Simulation summary

r2SCAN gives one impact of a neutral 50 eV Ar atom on monoclinic-phase HfO2(-111) without adsorbates (incident along the normal, on a line that passes 0.83 Å from O 1.0 Å below the top and 1.46 Å from Hf 1.5 Å below the top, slab at 0 K, at the moment of the greatest force on the projectile) (remark: not checked against measurements; one trajectory, not a mean) a system potential energy measured from that of the unperturbed target and the free projectile of 22.60 eV.

RPBE on r2SCAN geometries gives one impact of a neutral 50 eV Ar atom on Si(100)-(2×1), with one Cl on each dimer atom (incident along the normal, on a line that passes 0.51 Å from Cl 1.9 Å above the top and 0.27 Å from Si at the top, slab at 0 K, at the moment of the greatest force on the projectile) (remark: not checked against measurements; one trajectory, not a mean) a system potential energy measured from that of the unperturbed target and the free projectile of 22.85 eV.

PBEsol on r2SCAN geometries predicts that one impact of a neutral 8 eV He atom on pristine tungsten (100) surface (incident along the normal, on a line that passes 0.70 Å from W at the top and 1.64 Å from W 1.5 Å below the top, slab at 0 K, at the moment of the greatest force on the projectile) (remark: not checked against measurements; one trajectory, not a mean) has a system potential energy measured from that of the unperturbed target and the free projectile of 5.65 eV.

RPBE on r2SCAN geometries gives one impact of a neutral 5 eV O atom on bare Cu(111) (incident along the normal, aimed at a point 0.1 Å from the highest Cu atom, on a line that passes 0.10 Å from Cu at the top and 1.36 Å from Cu 2.1 Å below the top, slab at 0 K, at the moment of the greatest force on the projectile) (remark: not checked against measurements; one trajectory, not a mean) a system potential energy measured from that of the unperturbed target and the free projectile of 4.26 eV.

r2SCAN predicts that one impact of a neutral 6.8 eV Xe atom on bare Pt(111) (incident at 30° from the normal, on a line that passes 1.11 Å from Pt at the top and 1.77 Å from Pt at the top, slab at 0 K, at the moment of the greatest force on the projectile) (remark: not checked against measurements; one trajectory, not a mean) has a system potential energy measured from that of the unperturbed target and the free projectile of 3.93 eV.

RPBE on r2SCAN geometries predicts that one impact of a neutral 5 eV H atom on MoS2 in the monolayer limit (incident along the normal, aimed at a point 0.1 Å from the highest Mo atom, on a line that passes 1.77 Å from S at the top and 1.80 Å from S at the top, slab at 0 K, at the moment of the greatest force on the projectile) (remark: not checked against measurements; one trajectory, not a mean) has a system potential energy measured from that of the unperturbed target and the free projectile of 5.14 eV.

RPBE on r2SCAN geometries predicts that one impact of a neutral 25 eV Ar atom on Cl-covered Si0.5Ge0.5(100)(2×1) (two Cl per dimer, one on each atom) (incident along the normal, on a line that passes 1.58 Å from Cl 1.9 Å above the top and 1.82 Å from Si 2.5 Å below the top, slab at 0 K, at the moment of the greatest force on the projectile) (remark: not checked against measurements; one trajectory, not a mean) has a system potential energy measured from that of the unperturbed target and the free projectile of 6.45 eV.

r2SCAN gives one impact of a neutral 25 eV Ar atom on pristine molybdenum (110) surface (incident along the normal, on a line that passes 1.56 Å from Mo at the top and 1.68 Å from Mo at the top, slab at 0 K, at the moment of the greatest force on the projectile) (remark: not checked against measurements; one trajectory, not a mean) a system potential energy measured from that of the unperturbed target and the free projectile of 14.12 eV.

r2SCAN predicts that one impact of a neutral 66 eV Ar atom on graphite (0001) (incident along the normal, on a line that passes 0.70 Å from C at the top and 0.72 Å from C at the top, slab at 0 K, at the moment of the greatest force on the projectile) (remark: not checked against measurements; one trajectory, not a mean) has a system potential energy measured from that of the unperturbed target and the free projectile of 26.71 eV.

HSE06 on r2SCAN geometries gives one impact of a neutral 15 eV Ar atom on rearranged form of amorphous SiO2 with F (incident along the normal, aimed at a point 0.1 Å from the middle of the widest gap between the top atoms, on a line that passes 1.84 Å from F 0.5 Å below the top and 1.56 Å from O 1.2 Å below the top, slab at 0 K, at the moment of the greatest force on the projectile) (remark: not checked against measurements; one trajectory, not a mean; a learned potential made the glass) a system potential energy measured from that of the unperturbed target and the free projectile of 7.87 eV.